Simulation summary

HSE12s run on Ti6Al2As (space group P-62m) finished: near-Fermi-level density of states (DOS, window half-width ≈ 0.2 eV) = 0.522 states/eV per atom
LDA (VWN) run on ZrZn2 (space group P6_3/mmc, no. 194) finished: near-Fermi-level density of states (DOS, window half-width ≈ 0.2 eV) = 0.337 states/eV per atom